Relaxed structures from a DFT study of an adlayer of atomic F on Al-terminated NiAl(100)

They can include metastable forms and reference structures, such as a clean host or a free molecule. Learned potentials proposed many of the starting structures, and made any amorphous part.

A slab (Al48F8Ni36), relaxed in rev-vdW-DF2 with the first 48 atoms held:
92
Lattice="10.3862 0 0 -3.9947 9.5872 0 0 0 25" pbc="T T F"
Al 1.997 0.4 6
Al 5.992 1.198 6
Al -0.399 1.997 6
Al 3.595 2.796 6
Al 7.59 3.595 6
Al 1.198 4.394 6
Al 5.193 5.193 6
Al -1.198 5.992 6
Al 2.796 6.791 6
Al 6.791 7.59 6
Al 0.399 8.389 6
Al 4.394 9.188 6
Ni 0 0 7.44
Ni 3.995 0.799 7.44
Ni 7.989 1.598 7.44
Ni 1.598 2.397 7.44
Ni 5.593 3.196 7.44
Ni -0.799 3.995 7.44
Ni 3.196 4.794 7.44
Ni 7.19 5.593 7.44
Ni 0.799 6.392 7.44
Ni 4.794 7.19 7.44
Ni -1.598 7.989 7.44
Ni 2.397 8.788 7.44
Al 1.997 0.4 8.881
Al 5.992 1.198 8.881
Al -0.399 1.997 8.881
Al 3.595 2.796 8.881
Al 7.59 3.595 8.881
Al 1.198 4.394 8.881
Al 5.193 5.193 8.881
Al -1.198 5.992 8.881
Al 2.796 6.791 8.881
Al 6.791 7.59 8.881
Al 0.399 8.389 8.881
Al 4.394 9.188 8.881
Ni 0 0 10.321
Ni 3.995 0.799 10.321
Ni 7.989 1.598 10.321
Ni 1.598 2.397 10.321
Ni 5.593 3.196 10.321
Ni -0.799 3.995 10.321
Ni 3.196 4.794 10.321
Ni 7.19 5.593 10.321
Ni 0.799 6.392 10.321
Ni 4.794 7.19 10.321
Ni -1.598 7.989 10.321
Ni 2.397 8.788 10.321
Al 2.02 0.406 11.731
Al 3.568 2.784 11.728
Al 5.191 5.217 11.731
Al 6.79 7.56 11.728
Al 6.005 1.161 11.751
Al -0.369 2.017 11.752
Al 7.596 3.63 11.752
Al 1.171 4.376 11.76
Al -1.204 5.959 11.76
Al 2.785 6.843 11.811
Al 0.452 8.399 11.811
Al 4.355 9.185 11.751
Ni 8.02 1.643 13.076
Ni 5.556 3.185 13.129
Ni 3.181 4.797 13.13
Ni 0.782 6.366 13.149
Ni -1.589 7.977 13.13
Ni 6.396 9.55 13.129
Ni 4.04 0.83 13.191
Ni 4.806 7.244 13.191
Ni 1.615 2.359 13.349
Ni 7.149 5.593 13.349
Ni -0.82 3.963 13.45
Ni 2.252 8.57 13.846
Al 2.015 0.359 14.532
Al 5.148 5.194 14.532
Al 6.052 1.235 14.58
Al -0.42 1.887 14.602
Al 3.623 2.806 14.589
Al 7.495 3.534 14.602
Al 1.214 4.375 14.583
Al -1.222 5.998 14.583
Al 6.789 7.619 14.589
Al 4.405 9.257 14.581
Al 2.838 6.545 14.878
Al 0.156 8.333 14.878
F 9.181 0.798 15.918
F 6.792 2.39 15.918
F 1.781 5.383 15.994
F 4.275 5.928 15.973
F -0.509 6.911 15.994
F -0.965 9.422 15.973
F 3.76 2.877 16.276
F 6.802 7.772 16.276

A slab (Al48F8Ni36), relaxed in rev-vdW-DF2 with the first 48 atoms held:
92
Lattice="10.3862 0 0 -3.9947 9.5872 0 0 0 25" pbc="T T F"
Al 1.997 0.4 6
Al 5.992 1.198 6
Al -0.399 1.997 6
Al 3.595 2.796 6
Al 7.59 3.595 6
Al 1.198 4.394 6
Al 5.193 5.193 6
Al -1.198 5.992 6
Al 2.796 6.791 6
Al 6.791 7.59 6
Al 0.399 8.389 6
Al 4.394 9.188 6
Ni 0 0 7.44
Ni 3.995 0.799 7.44
Ni 7.989 1.598 7.44
Ni 1.598 2.397 7.44
Ni 5.593 3.196 7.44
Ni -0.799 3.995 7.44
Ni 3.196 4.794 7.44
Ni 7.19 5.593 7.44
Ni 0.799 6.392 7.44
Ni 4.794 7.19 7.44
Ni -1.598 7.989 7.44
Ni 2.397 8.788 7.44
Al 1.997 0.4 8.881
Al 5.992 1.198 8.881
Al -0.399 1.997 8.881
Al 3.595 2.796 8.881
Al 7.59 3.595 8.881
Al 1.198 4.394 8.881
Al 5.193 5.193 8.881
Al -1.198 5.992 8.881
Al 2.796 6.791 8.881
Al 6.791 7.59 8.881
Al 0.399 8.389 8.881
Al 4.394 9.188 8.881
Ni 0 0 10.321
Ni 3.995 0.799 10.321
Ni 7.989 1.598 10.321
Ni 1.598 2.397 10.321
Ni 5.593 3.196 10.321
Ni -0.799 3.995 10.321
Ni 3.196 4.794 10.321
Ni 7.19 5.593 10.321
Ni 0.799 6.392 10.321
Ni 4.794 7.19 10.321
Ni -1.598 7.989 10.321
Ni 2.397 8.788 10.321
Al 1.983 0.411 11.735
Al 6.029 1.159 11.746
Al 3.586 2.78 11.726
Al 1.203 4.372 11.746
Al 5.198 5.192 11.733
Al -1.203 5.978 11.725
Al 6.762 7.623 11.729
Al -0.391 2.016 11.787
Al 7.605 3.612 11.758
Al 2.792 6.814 11.804
Al 0.445 8.382 11.793
Al 4.354 9.2 11.781
Ni 4.005 0.792 13.145
Ni 5.586 3.165 13.149
Ni 0.77 6.326 13.117
Ni -1.615 7.998 13.113
Ni 3.262 4.763 13.168
Ni 7.136 5.666 13.183
Ni 4.798 7.162 13.193
Ni 10.34 0.039 13.302
Ni 8.073 1.727 13.318
Ni 1.628 2.376 13.317
Ni -0.776 4.017 13.371
Ni 2.19 8.431 13.752
Al 2.011 0.378 14.545
Al 6.027 1.119 14.456
Al -1.238 6.019 14.526
Al 4.306 9.179 14.501
Al 3.643 2.763 14.593
Al 7.53 3.666 14.6
Al 1.244 4.386 14.556
Al 6.771 7.637 14.594
Al 5.27 5.139 14.717
Al -0.374 2.002 14.76
Al 2.88 6.502 14.882
Al 0.128 8.322 14.854
F 6.471 4.314 15.958
F 1.781 5.384 15.979
F 4.265 5.96 16.019
F -0.51 6.901 15.952
F -0.963 9.417 15.966
F 3.779 2.862 16.275
F 6.892 7.486 16.273
F -0.397 2.028 16.448

A slab (Al48F8Ni36), relaxed in rev-vdW-DF2 with the first 48 atoms held:
92
Lattice="10.3862 0 0 -3.9947 9.5872 0 0 0 25" pbc="T T F"
Al 1.997 0.4 6
Al 5.992 1.198 6
Al -0.399 1.997 6
Al 3.595 2.796 6
Al 7.59 3.595 6
Al 1.198 4.394 6
Al 5.193 5.193 6
Al -1.198 5.992 6
Al 2.796 6.791 6
Al 6.791 7.59 6
Al 0.399 8.389 6
Al 4.394 9.188 6
Ni 0 0 7.44
Ni 3.995 0.799 7.44
Ni 7.989 1.598 7.44
Ni 1.598 2.397 7.44
Ni 5.593 3.196 7.44
Ni -0.799 3.995 7.44
Ni 3.196 4.794 7.44
Ni 7.19 5.593 7.44
Ni 0.799 6.392 7.44
Ni 4.794 7.19 7.44
Ni -1.598 7.989 7.44
Ni 2.397 8.788 7.44
Al 1.997 0.4 8.881
Al 5.992 1.198 8.881
Al -0.399 1.997 8.881
Al 3.595 2.796 8.881
Al 7.59 3.595 8.881
Al 1.198 4.394 8.881
Al 5.193 5.193 8.881
Al -1.198 5.992 8.881
Al 2.796 6.791 8.881
Al 6.791 7.59 8.881
Al 0.399 8.389 8.881
Al 4.394 9.188 8.881
Ni 0 0 10.321
Ni 3.995 0.799 10.321
Ni 7.989 1.598 10.321
Ni 1.598 2.397 10.321
Ni 5.593 3.196 10.321
Ni -0.799 3.995 10.321
Ni 3.196 4.794 10.321
Ni 7.19 5.593 10.321
Ni 0.799 6.392 10.321
Ni 4.794 7.19 10.321
Ni -1.598 7.989 10.321
Ni 2.397 8.788 10.321
Al 1.994 0.411 11.718
Al 6.007 1.169 11.723
Al 3.572 2.789 11.727
Al 7.602 3.628 11.748
Al 5.189 5.207 11.748
Al -1.185 5.966 11.736
Al 6.77 7.594 11.714
Al -0.388 2.022 11.774
Al 1.195 4.366 11.769
Al 2.804 6.816 11.818
Al 0.472 8.38 11.809
Al 4.333 9.189 11.794
Ni 3.986 0.804 13.126
Ni 5.568 3.176 13.141
Ni 0.804 6.327 13.143
Ni -1.587 7.993 13.098
Ni 8.016 1.688 13.188
Ni 3.247 4.763 13.195
Ni 7.15 5.649 13.196
Ni 4.808 7.208 13.245
Ni 6.37 9.572 13.159
Ni 1.618 2.355 13.356
Ni -0.795 3.993 13.446
Ni 2.309 8.426 13.828
Al 6.005 1.117 14.427
Al 2.016 0.349 14.527
Al -1.223 6.031 14.528
Al 3.652 2.757 14.601
Al 7.511 3.61 14.584
Al 1.226 4.354 14.603
Al 6.808 7.624 14.564
Al 4.397 9.267 14.627
Al -0.419 1.912 14.655
Al 5.285 5.137 14.718
Al 0.178 8.328 14.837
Al 2.887 6.472 14.932
F -0.941 9.412 15.948
F 9.2 0.788 15.972
F 6.488 4.298 15.959
F 1.784 5.354 16.024
F 4.286 5.932 16.047
F -0.498 6.908 15.953
F 3.753 2.831 16.289
F 6.866 7.657 16.258

A slab (Al48F8Ni36), relaxed in rev-vdW-DF2 with the first 48 atoms held:
92
Lattice="10.3862 0 0 -3.9947 9.5872 0 0 0 25" pbc="T T F"
Al 1.997 0.4 6
Al 5.992 1.198 6
Al -0.399 1.997 6
Al 3.595 2.796 6
Al 7.59 3.595 6
Al 1.198 4.394 6
Al 5.193 5.193 6
Al -1.198 5.992 6
Al 2.796 6.791 6
Al 6.791 7.59 6
Al 0.399 8.389 6
Al 4.394 9.188 6
Ni 0 0 7.44
Ni 3.995 0.799 7.44
Ni 7.989 1.598 7.44
Ni 1.598 2.397 7.44
Ni 5.593 3.196 7.44
Ni -0.799 3.995 7.44
Ni 3.196 4.794 7.44
Ni 7.19 5.593 7.44
Ni 0.799 6.392 7.44
Ni 4.794 7.19 7.44
Ni -1.598 7.989 7.44
Ni 2.397 8.788 7.44
Al 1.997 0.4 8.881
Al 5.992 1.198 8.881
Al -0.399 1.997 8.881
Al 3.595 2.796 8.881
Al 7.59 3.595 8.881
Al 1.198 4.394 8.881
Al 5.193 5.193 8.881
Al -1.198 5.992 8.881
Al 2.796 6.791 8.881
Al 6.791 7.59 8.881
Al 0.399 8.389 8.881
Al 4.394 9.188 8.881
Ni 0 0 10.321
Ni 3.995 0.799 10.321
Ni 7.989 1.598 10.321
Ni 1.598 2.397 10.321
Ni 5.593 3.196 10.321
Ni -0.799 3.995 10.321
Ni 3.196 4.794 10.321
Ni 7.19 5.593 10.321
Ni 0.799 6.392 10.321
Ni 4.794 7.19 10.321
Ni -1.598 7.989 10.321
Ni 2.397 8.788 10.321
Al 1.983 0.401 11.718
Al 6.034 1.161 11.742
Al 3.608 2.784 11.707
Al 7.593 3.613 11.749
Al 1.206 4.374 11.741
Al 5.179 5.193 11.746
Al -1.202 5.996 11.716
Al 6.752 7.628 11.733
Al -0.398 2.009 11.772
Al 2.791 6.807 11.811
Al 0.456 8.362 11.806
Al 4.353 9.202 11.802
Ni 4.005 0.784 13.122
Ni -1.62 8.007 13.107
Ni 1.667 2.391 13.201
Ni 5.591 3.158 13.161
Ni 3.219 4.731 13.197
Ni 7.121 5.676 13.182
Ni 0.787 6.284 13.158
Ni 4.785 7.167 13.215
Ni 10.358 0.045 13.334
Ni -0.771 4.046 13.256
Ni 8.066 1.756 13.351
Ni 2.217 8.399 13.774
Al 6.015 1.095 14.446
Al 2.033 0.394 14.519
Al -1.25 6.02 14.5
Al 4.32 9.2 14.534
Al -0.344 2.028 14.649
Al 3.655 2.746 14.576
Al 7.539 3.7 14.586
Al 6.774 7.631 14.602
Al 1.172 4.275 14.716
Al 5.262 5.137 14.711
Al 0.13 8.308 14.845
Al 2.853 6.461 14.9
F -0.534 6.89 15.945
F 0.353 3.063 16.004
F 6.464 4.304 15.96
F 1.772 5.399 16.021
F 4.259 5.939 16.026
F -0.96 9.415 15.953
F 3.626 2.823 16.269
F 6.878 7.523 16.288

A slab (Al48F10Ni36), relaxed in rev-vdW-DF2 with the first 48 atoms held:
94
Lattice="10.3862 0 0 -3.9947 9.5872 0 0 0 25" pbc="T T F"
Al 1.997 0.4 6
Al 5.992 1.198 6
Al -0.399 1.997 6
Al 3.595 2.796 6
Al 7.59 3.595 6
Al 1.198 4.394 6
Al 5.193 5.193 6
Al -1.198 5.992 6
Al 2.796 6.791 6
Al 6.791 7.59 6
Al 0.399 8.389 6
Al 4.394 9.188 6
Ni 0 0 7.44
Ni 3.995 0.799 7.44
Ni 7.989 1.598 7.44
Ni 1.598 2.397 7.44
Ni 5.593 3.196 7.44
Ni -0.799 3.995 7.44
Ni 3.196 4.794 7.44
Ni 7.19 5.593 7.44
Ni 0.799 6.392 7.44
Ni 4.794 7.19 7.44
Ni -1.598 7.989 7.44
Ni 2.397 8.788 7.44
Al 1.997 0.4 8.881
Al 5.992 1.198 8.881
Al -0.399 1.997 8.881
Al 3.595 2.796 8.881
Al 7.59 3.595 8.881
Al 1.198 4.394 8.881
Al 5.193 5.193 8.881
Al -1.198 5.992 8.881
Al 2.796 6.791 8.881
Al 6.791 7.59 8.881
Al 0.399 8.389 8.881
Al 4.394 9.188 8.881
Ni 0 0 10.321
Ni 3.995 0.799 10.321
Ni 7.989 1.598 10.321
Ni 1.598 2.397 10.321
Ni 5.593 3.196 10.321
Ni -0.799 3.995 10.321
Ni 3.196 4.794 10.321
Ni 7.19 5.593 10.321
Ni 0.799 6.392 10.321
Ni 4.794 7.19 10.321
Ni -1.598 7.989 10.321
Ni 2.397 8.788 10.321
Al 2.001 0.404 11.728
Al 5.999 1.162 11.749
Al 3.593 2.793 11.702
Al 1.163 4.387 11.749
Al 5.196 5.198 11.728
Al -1.192 5.956 11.749
Al 6.789 7.586 11.702
Al 4.358 9.18 11.749
Al -0.397 2.038 11.791
Al 7.626 3.613 11.791
Al 2.798 6.831 11.791
Al 0.436 8.406 11.791
Ni 0.005 0.001 13.128
Ni 7.985 1.591 13.11
Ni 5.592 3.201 13.128
Ni 3.201 4.795 13.128
Ni 0.795 6.385 13.109
Ni -1.599 7.995 13.128
Ni 3.968 0.833 13.177
Ni 1.639 2.385 13.176
Ni 7.164 5.626 13.176
Ni 4.835 7.179 13.176
Ni -0.943 3.779 13.723
Ni 2.253 8.574 13.723
Al 5.971 1.169 14.54
Al 3.62 2.834 14.534
Al 1.179 4.364 14.54
Al -1.219 5.962 14.54
Al 6.816 7.628 14.534
Al 4.374 9.157 14.54
Al 2.014 0.425 14.682
Al 5.21 5.219 14.682
Al -0.402 1.756 14.829
Al 7.368 3.5 14.829
Al 2.794 6.55 14.828
Al 0.178 8.293 14.829
F 8.939 0.589 15.94
F 6.692 2.087 15.94
F 1.749 5.383 15.94
F -0.498 6.879 15.94
F 0.978 1.26 15.97
F 6.38 4.584 15.97
F 4.174 6.055 15.969
F -0.811 9.377 15.97
F 3.671 2.91 16.223
F 6.868 7.705 16.223

A slab (Al48F10Ni36), relaxed in rev-vdW-DF2 with the first 48 atoms held:
94
Lattice="10.3862 0 0 -3.9947 9.5872 0 0 0 25" pbc="T T F"
Al 1.997 0.4 6
Al 5.992 1.198 6
Al -0.399 1.997 6
Al 3.595 2.796 6
Al 7.59 3.595 6
Al 1.198 4.394 6
Al 5.193 5.193 6
Al -1.198 5.992 6
Al 2.796 6.791 6
Al 6.791 7.59 6
Al 0.399 8.389 6
Al 4.394 9.188 6
Ni 0 0 7.44
Ni 3.995 0.799 7.44
Ni 7.989 1.598 7.44
Ni 1.598 2.397 7.44
Ni 5.593 3.196 7.44
Ni -0.799 3.995 7.44
Ni 3.196 4.794 7.44
Ni 7.19 5.593 7.44
Ni 0.799 6.392 7.44
Ni 4.794 7.19 7.44
Ni -1.598 7.989 7.44
Ni 2.397 8.788 7.44
Al 1.997 0.4 8.881
Al 5.992 1.198 8.881
Al -0.399 1.997 8.881
Al 3.595 2.796 8.881
Al 7.59 3.595 8.881
Al 1.198 4.394 8.881
Al 5.193 5.193 8.881
Al -1.198 5.992 8.881
Al 2.796 6.791 8.881
Al 6.791 7.59 8.881
Al 0.399 8.389 8.881
Al 4.394 9.188 8.881
Ni 0 0 10.321
Ni 3.995 0.799 10.321
Ni 7.989 1.598 10.321
Ni 1.598 2.397 10.321
Ni 5.593 3.196 10.321
Ni -0.799 3.995 10.321
Ni 3.196 4.794 10.321
Ni 7.19 5.593 10.321
Ni 0.799 6.392 10.321
Ni 4.794 7.19 10.321
Ni -1.598 7.989 10.321
Ni 2.397 8.788 10.321
Al 5.955 1.23 11.706
Al 7.579 3.59 11.691
Al 1.219 4.365 11.748
Al -1.206 5.977 11.714
Al 2.824 6.828 11.739
Al 0.376 8.417 11.735
Al 4.419 9.156 11.729
Al 2.003 0.414 11.818
Al -0.332 1.955 11.803
Al 3.534 2.818 11.801
Al 5.185 5.218 11.77
Al 6.811 7.559 11.765
Ni 7.978 1.575 13.072
Ni -0.813 3.971 13.067
Ni 0.796 6.413 13.076
Ni 2.336 8.887 13.145
Ni 3.989 0.842 13.228
Ni 5.554 3.24 13.194
Ni 7.207 5.554 13.216
Ni -1.564 7.907 13.196
Ni 6.422 9.481 13.155
Ni 3.21 4.929 13.278
Ni 4.957 7.171 13.365
Ni 1.451 2.073 13.783
Al 6.001 1.245 14.55
Al 7.606 3.549 14.46
Al 1.194 4.326 14.506
Al 2.77 6.909 14.53
Al 4.379 9.173 14.49
Al 3.55 2.842 14.626
Al -1.036 5.867 14.623
Al 0.475 8.37 14.664
Al -0.662 1.909 14.802
Al 5.12 5.09 14.798
Al 2.024 0.088 14.865
Al 6.928 7.221 15.016
F 9.038 0.518 15.916
F 8.623 3.034 15.905
F 0.229 5.064 15.864
F 1.667 7.517 15.9
F 4.32 3.844 16.009
F -2.023 6.404 16.024
F -3.094 8.699 16.021
F -0.563 9.116 15.994
F 5.826 6.151 16.13
F 6.052 1.201 16.24

A slab (Al48F10Ni36), relaxed in rev-vdW-DF2 with the first 48 atoms held:
94
Lattice="10.3862 0 0 -3.9947 9.5872 0 0 0 25" pbc="T T F"
Al 1.997 0.4 6
Al 5.992 1.198 6
Al -0.399 1.997 6
Al 3.595 2.796 6
Al 7.59 3.595 6
Al 1.198 4.394 6
Al 5.193 5.193 6
Al -1.198 5.992 6
Al 2.796 6.791 6
Al 6.791 7.59 6
Al 0.399 8.389 6
Al 4.394 9.188 6
Ni 0 0 7.44
Ni 3.995 0.799 7.44
Ni 7.989 1.598 7.44
Ni 1.598 2.397 7.44
Ni 5.593 3.196 7.44
Ni -0.799 3.995 7.44
Ni 3.196 4.794 7.44
Ni 7.19 5.593 7.44
Ni 0.799 6.392 7.44
Ni 4.794 7.19 7.44
Ni -1.598 7.989 7.44
Ni 2.397 8.788 7.44
Al 1.997 0.4 8.881
Al 5.992 1.198 8.881
Al -0.399 1.997 8.881
Al 3.595 2.796 8.881
Al 7.59 3.595 8.881
Al 1.198 4.394 8.881
Al 5.193 5.193 8.881
Al -1.198 5.992 8.881
Al 2.796 6.791 8.881
Al 6.791 7.59 8.881
Al 0.399 8.389 8.881
Al 4.394 9.188 8.881
Ni 0 0 10.321
Ni 3.995 0.799 10.321
Ni 7.989 1.598 10.321
Ni 1.598 2.397 10.321
Ni 5.593 3.196 10.321
Ni -0.799 3.995 10.321
Ni 3.196 4.794 10.321
Ni 7.19 5.593 10.321
Ni 0.799 6.392 10.321
Ni 4.794 7.19 10.321
Ni -1.598 7.989 10.321
Ni 2.397 8.788 10.321
Al 2.023 0.399 11.699
Al 6.024 1.165 11.742
Al -0.38 2.031 11.747
Al 3.588 2.787 11.702
Al 7.579 3.626 11.738
Al 5.164 5.207 11.741
Al -1.193 5.971 11.724
Al 6.776 7.602 11.705
Al 1.168 4.375 11.763
Al 2.794 6.818 11.819
Al 0.468 8.375 11.803
Al 4.357 9.188 11.77
Ni 0.023 0.039 13.15
Ni 4.047 0.811 13.144
Ni 8.045 1.673 13.103
Ni 5.572 3.191 13.111
Ni -1.582 7.984 13.087
Ni 1.629 2.37 13.203
Ni 3.162 4.744 13.175
Ni 7.137 5.641 13.151
Ni 0.786 6.318 13.153
Ni 4.824 7.209 13.199
Ni -0.905 3.983 13.379
Ni 2.273 8.506 13.792
Al 2.044 0.377 14.481
Al 6.033 1.161 14.53
Al 3.633 2.779 14.544
Al -1.254 6.008 14.523
Al 6.811 7.642 14.53
Al 4.409 9.232 14.563
Al -0.42 1.919 14.728
Al 7.399 3.546 14.715
Al 1.112 4.231 14.729
Al 5.202 5.208 14.674
Al 0.162 8.32 14.84
Al 2.762 6.494 14.874
F 9.149 0.708 15.92
F 6.766 2.117 15.897
F 6.413 4.588 15.921
F -0.534 6.911 15.942
F -0.96 9.421 15.927
F 0.38 3 16.002
F 1.719 5.384 15.997
F 4.172 6.022 15.978
F 3.672 2.856 16.234
F 6.854 7.67 16.222

A slab (Al48F10Ni36), relaxed in rev-vdW-DF2 with the first 48 atoms held:
94
Lattice="10.3862 0 0 -3.9947 9.5872 0 0 0 25" pbc="T T F"
Al 1.997 0.4 6
Al 5.992 1.198 6
Al -0.399 1.997 6
Al 3.595 2.796 6
Al 7.59 3.595 6
Al 1.198 4.394 6
Al 5.193 5.193 6
Al -1.198 5.992 6
Al 2.796 6.791 6
Al 6.791 7.59 6
Al 0.399 8.389 6
Al 4.394 9.188 6
Ni 0 0 7.44
Ni 3.995 0.799 7.44
Ni 7.989 1.598 7.44
Ni 1.598 2.397 7.44
Ni 5.593 3.196 7.44
Ni -0.799 3.995 7.44
Ni 3.196 4.794 7.44
Ni 7.19 5.593 7.44
Ni 0.799 6.392 7.44
Ni 4.794 7.19 7.44
Ni -1.598 7.989 7.44
Ni 2.397 8.788 7.44
Al 1.997 0.4 8.881
Al 5.992 1.198 8.881
Al -0.399 1.997 8.881
Al 3.595 2.796 8.881
Al 7.59 3.595 8.881
Al 1.198 4.394 8.881
Al 5.193 5.193 8.881
Al -1.198 5.992 8.881
Al 2.796 6.791 8.881
Al 6.791 7.59 8.881
Al 0.399 8.389 8.881
Al 4.394 9.188 8.881
Ni 0 0 10.321
Ni 3.995 0.799 10.321
Ni 7.989 1.598 10.321
Ni 1.598 2.397 10.321
Ni 5.593 3.196 10.321
Ni -0.799 3.995 10.321
Ni 3.196 4.794 10.321
Ni 7.19 5.593 10.321
Ni 0.799 6.392 10.321
Ni 4.794 7.19 10.321
Ni -1.598 7.989 10.321
Ni 2.397 8.788 10.321
Al 5.94 1.233 11.727
Al -0.381 1.964 11.738
Al 7.567 3.595 11.724
Al -1.157 5.964 11.735
Al 2.834 6.787 11.739
Al 6.825 7.567 11.727
Al 0.392 8.41 11.724
Al 4.38 9.197 11.714
Al 1.975 0.398 11.759
Al 3.56 2.82 11.824
Al 1.225 4.377 11.786
Al 5.186 5.215 11.76
Ni 7.946 1.576 13.11
Ni 4.873 7.29 13.146
Ni 2.4 8.836 13.112
Ni 6.331 9.475 13.145
Ni -0.823 3.922 13.167
Ni 7.269 5.601 13.162
Ni 0.856 6.441 13.169
Ni -1.574 7.914 13.162
Ni 3.898 0.8 13.301
Ni 5.554 3.286 13.302
Ni 1.539 2.321 13.424
Ni 3.241 4.877 13.427
Al 5.908 1.255 14.499
Al -0.494 1.887 14.544
Al 2.86 6.919 14.546
Al 1.914 0.277 14.573
Al 7.584 3.581 14.559
Al 1.202 4.389 14.584
Al 5.274 5.317 14.575
Al 0.411 8.402 14.561
Al 3.571 2.811 14.74
Al -1.013 5.868 14.684
Al 4.122 9.368 14.931
Al 7.076 7.4 14.954
F 9.289 0.825 15.946
F 0.208 5.052 15.944
F 3.608 7.886 15.947
F 6.741 0.699 15.967
F 5.866 6.376 15.97
F -2.001 6.528 16.012
F -2.828 8.912 15.968
F 7.803 3.57 16.235
F 0.502 8.21 16.237
F 3.638 2.768 16.427

A slab (Al48F12Ni36), relaxed in rev-vdW-DF2 with the first 48 atoms held:
96
Lattice="10.3862 0 0 -3.9947 9.5872 0 0 0 25" pbc="T T F"
Al 1.997 0.4 6
Al 5.992 1.198 6
Al -0.399 1.997 6
Al 3.595 2.796 6
Al 7.59 3.595 6
Al 1.198 4.394 6
Al 5.193 5.193 6
Al -1.198 5.992 6
Al 2.796 6.791 6
Al 6.791 7.59 6
Al 0.399 8.389 6
Al 4.394 9.188 6
Ni 0 0 7.44
Ni 3.995 0.799 7.44
Ni 7.989 1.598 7.44
Ni 1.598 2.397 7.44
Ni 5.593 3.196 7.44
Ni -0.799 3.995 7.44
Ni 3.196 4.794 7.44
Ni 7.19 5.593 7.44
Ni 0.799 6.392 7.44
Ni 4.794 7.19 7.44
Ni -1.598 7.989 7.44
Ni 2.397 8.788 7.44
Al 1.997 0.4 8.881
Al 5.992 1.198 8.881
Al -0.399 1.997 8.881
Al 3.595 2.796 8.881
Al 7.59 3.595 8.881
Al 1.198 4.394 8.881
Al 5.193 5.193 8.881
Al -1.198 5.992 8.881
Al 2.796 6.791 8.881
Al 6.791 7.59 8.881
Al 0.399 8.389 8.881
Al 4.394 9.188 8.881
Ni 0 0 10.321
Ni 3.995 0.799 10.321
Ni 7.989 1.598 10.321
Ni 1.598 2.397 10.321
Ni 5.593 3.196 10.321
Ni -0.799 3.995 10.321
Ni 3.196 4.794 10.321
Ni 7.19 5.593 10.321
Ni 0.799 6.392 10.321
Ni 4.794 7.19 10.321
Ni -1.598 7.989 10.321
Ni 2.397 8.788 10.321
Al 1.975 0.416 11.718
Al 5.977 1.176 11.718
Al 3.598 2.789 11.719
Al 1.196 4.4 11.717
Al -1.183 6.015 11.718
Al 2.82 6.777 11.718
Al 6.796 7.591 11.717
Al 4.386 9.188 11.719
Al -0.417 2.01 11.756
Al 7.59 3.597 11.76
Al 5.211 5.182 11.757
Al 0.398 8.387 11.755
Ni 3.933 0.768 13.141
Ni 0.865 6.411 13.134
Ni -1.605 8.059 13.135
Ni 2.392 8.72 13.14
Ni 10.372 0.01 13.161
Ni 7.958 1.583 13.194
Ni 1.585 2.405 13.164
Ni 5.589 3.162 13.194
Ni -0.794 4.034 13.195
Ni 3.209 4.785 13.161
Ni 7.224 5.614 13.196
Ni 4.805 7.182 13.164
Al 5.947 1.132 14.486
Al 3.586 2.789 14.536
Al 1.209 4.4 14.538
Al -1.149 6.068 14.485
Al 6.791 7.603 14.538
Al 4.389 9.178 14.536
Al 1.908 0.458 14.712
Al -0.452 2.032 14.724
Al 7.59 3.598 14.72
Al 5.243 5.159 14.725
Al 2.882 6.733 14.712
Al 0.405 8.403 15.294
F 0.706 1.258 15.919
F 8.755 2.822 15.947
F 6.426 4.374 15.947
F 4.083 5.931 15.92
F 5.389 0.298 15.977
F -0.585 6.916 15.964
F 1.837 7.439 16.015
F -1.034 9.354 16.018
F 3.725 2.779 16.213
F 1.076 4.428 16.215
F 6.869 7.493 16.215
F 4.327 9.302 16.213
